Calculations on KCN (space group No. 9) (at p = 0.5 GPa) with r²SCAN yield an atomic volume of 22.0 Å³ per atom.
Calculations on C2H8Cl2N4Te2Zn (space group No. 2) with HSE06+D3 yield an atomic volume of 16.2 Å³ per atom.